Calculated properties

[PBEsol] YAuCd (P4/mmm): volume = 21.5 A^3/atom
[r²SCAN] CoTaZr (No. 69): DOS near EF (about ±0.4 eV) = 0.969 states/eV per atom
[r²SCAN] PbSnIn4Zn2Sr2 (No. 99), 2 + 2 superlattice: theoretical bandgap energy = 0.00 eV
[PBEsol] Pt2Ni3Co3 (No. 47), 1 + 1 superlattice: DOS near EF (about ±0.4 eV) = 1.230 states/eV per atom, spin polarization near the Fermi level = -59.89 %, largest on-site spin moment = 1.753 μB, magnetocrystalline anisotropy K per atom (K > 0 for an easy axis) = 0.114 meV/atom, magnetocrystalline anisotropy energy density (positive for an easy axis) = 1.558 MJ/m³, mL (most magnetic element) = 0.076 μB
[GW (G0W0@r2SCAN)] SnSe2 (No. 122): photon energy at which the absorption coefficient reaches 10 μm⁻¹ = 3.005 eV, reflectivity at 589 nm = 21.55 %, real refractive index (589 nm) = 2.733, absorption index k at 589 nm = 0.000, real refractive index (193 nm) = 2.046, absorption index k at 193 nm = 1.889 [measured: SnSe2 (P-3m1): refractive index = 3.26 (in the basal plane)]
[LDA] RuNiSrSiGe (No. 44), 1 + 1 superlattice: DOS near EF (about ±0.4 eV) = 0.454 states/eV per atom
[r²SCAN] Ta5V5Cu2 (Pmma), 2 + 2 superlattice: ΔHf = 0.11 eV atom⁻¹
[r²SCAN] RhIrV2 (No. 65), 1 + 1 superlattice: density ρ = 12.23 g/cm3, average nearest-neighbour interatomic distance = 2.481 Å, cell parameter a = 5.737 Å, unit-cell parameter b = 6.710 Å, c-axis length = 5.603 Å, average bond length from Ir to its 13 closest atoms = 2.724 Å
[PBEsol] Pd4Mn4Co2PtFe (No. 1), 2 + 2 superlattice (remark: not the ground state; doubtful): DOS near EF (about ±0.4 eV) = 1.072 states/eV per atom, largest on-site spin moment = 3.601 μB
[HSE06] Ni3Co3Ir2 (No. 25), 1 + 1 superlattice: theoretical bandgap energy = 0.00 eV
[HSE06] CoPt3Fe2 (No. 123) (remark: doubtful: it includes the strain energy of another functional's geometry): ΔHf = -0.50 eV atom⁻¹
[LAK] TlCaSCl, 2D slab, two layers, parallel, Tl over Ca (remark: doubtful): CBM depth below vacuum = 6.21 eV
[WC] AuIn (P63/mmc): ΔHf = -0.14 eV atom⁻¹ [measured: AuIn (phase not stated): formation enthalpy = -10.8 kcal/mol (298.15 K)]
[PET-OMAD-S (machine-learned potential)] ordered YSi1.5Ge1.5 (No. 38), 1 + 1 superlattice: bulk modulus K = 86 GPa
[SCAN] Bi2InCu2Ag (No. 115): theoretical bandgap energy = 0.00 eV
[PBEsol] ordered ZrNbAl0.5Ga0.5 (No. 129), 2 + 2 superlattice: DOS near EF (about ±0.4 eV) = 0.841 states/eV per atom